With RPBE on r2SCAN geometries, we obtain for vacancy-assisted Ir migration in titanium nitride (TiN) (Fm-3m) (on Ti's site, paired with a vacancy of Ti) (remark: not checked against measurements; activation energies built on it missed their lab check) a 3D migration barrier of 3.44 eV and a highest saddle-point energy for solute jumps, relative to the most stable solute–vacancy pair of 1.57 eV.

With r²SCAN, we obtain for interstitial Os (Os_i) diffusion in dinickel silicide (Ni2Si) (Pnma) (axes b < a < c) (remark: not checked against measurements) a migration barrier Em (∥ [010]) of 2.04 eV and a dissolution energy of Os at the rate-limiting saddle point (reference: bulk osmium) of 5.79 eV.